First-principles data

- In₄BP₅ [R3m, no. 160]: LDA volume 22.4 Å³/atom
- Mn₃Cr₅Fe₃Si₅ [R3m, no. 160], under biaxial strain of -1.5% in the (0001) plane: GGA-PBEsol (remark: doubtful: the cells may be in different spin or electronic states, so their differences needn't come from the stated change) density of states within about 0.4 eV of the Fermi level 0.899 states/eV per atom
- CsHg2InTe4 [I222]: GGA-PBEsol (remark: without LO-TO splitting) top optical phonon 192 cm-1
- MgGeSi₂N₄ [I4̄, no. 82]: r²SCAN lattice constant a 4.813 Å, lattice constant c 7.863 Å, density 3.814 g/cm³, mean distance to the nearest neighbour 1.867 Å
- HfNbCSn [P3̄m1, no. 164]: GGA-PBEsol volume 16.2 Å³/atom
- ZnSnBi2 [Pmmn], -1% uniaxial strain along [001]: HSE06 density of states within about 0.2 eV of the Fermi level 0.377 states/eV per atom
- Pt₅Ag [Cmmm, no. 65]: SevenNet-l3i5 (machine-learned potential) volume 16.0 Å³/atom
- K₂CdGeSe₄ [I4̄, no. 82]: PET-MAD-S 1.6 (machine-learned potential) volume 30.7 Å³/atom
- PtNi₃SiGe [P6̄m2, no. 187]: LDA energy of formation -0.35 eV/atom
- YNi₂Sb [P6₃/mmc, no. 194]: PET-OMat-S (machine-learned potential) energy of formation -0.59 eV/atom
- Zr₂TiRh₃ [Immm, no. 71]: GGA-PBEsol density of states within about 0.2 eV of the Fermi level 0.490 states/eV per atom
- Sr₂AgO₂Br [R3̄m, no. 166]: SOGGA onset of strong absorption (10 per μm) 3.180 eV, reflectance at 589 nm 14.49 %, refractive index at 589 nm 2.229, extinction coefficient at 589 nm 0.000, refractive index at 193 nm 2.215, extinction coefficient at 193 nm 0.650
- VFeRhPt [Pmmm], at 12 GPa: LAK (remark: doubtful) net moment 0.43 μB/atom
- KLaHf₂O₆ [Amm2, no. 38]: GGA-PBEsol hole mass (harmonic mean over directions) 1.333 m_e
- CoAuCu₂In₈ [I4/mmm, no. 139]: AM05 density of states within about 0.4 eV of the Fermi level 0.493 states/eV per atom
- ordered Mg₀.₈Zn₀.₂Se [R3̄m, no. 166]: SevenNet-l3i5 (machine-learned potential) (remark: without LO-TO splitting) top optical phonon 288 cm-1
- TiRu₂Ga [Fm3̄m, no. 225], at the lattice parameters of TiCo₂Ga: GGA-PBEsol density of states within about 0.2 eV of the Fermi level 0.785 states/eV per atom, mean Fermi velocity 3.753 10⁵ m/s, shear modulus (Hill average) 147.4 GPa, Young's modulus (Hill average) 396.6 GPa, elastic constant C11 577.0 GPa, elastic constant C12 353.0 GPa
- 2H-YCuO₂ [P6₃/mmc, no. 194], under biaxial strain of -4.5% in the (0001) plane, other dimensions fixed: r²SCAN (remark: doubtful) hole mass (harmonic mean over directions) 4.722 m_e
- Sn₄H₈N₂S₂ [C2/c, no. 15], under biaxial strain of +2% in the (001) plane: r²SCAN hole mass (harmonic mean over directions) 2.695 m_e
- Hf₂W₂N₃ [Imm2, no. 44], under biaxial strain of -3% in the (010) plane, other dimensions fixed: r²SCAN mean distance to the nearest neighbour 2.108 Å, shortest distance from W to its first shell of neighbours 2.088 Å, longest distance from W to its first shell of neighbours 2.240 Å
- Zr₂V₂B₃ [C2/m, no. 12], under biaxial strain of -1% in the (010) plane: r²SCAN longest distance from V to its first shell of neighbours 2.114 Å, strain normal to the (010) plane 0.630 %
- SO₂ [I4₁/amd, no. 141]: vdW-DF2 energy relative to the Aea2 structure 1009 meV/atom
- LiLa₂AgO₂Te₂ [P4̄m2, no. 115]: HSE06 computed band gap 2.59 eV
- ZrTi6Sn4 [R-3m]: PET-MAD-S 1.6 (machine-learned potential) bulk modulus 108 GPa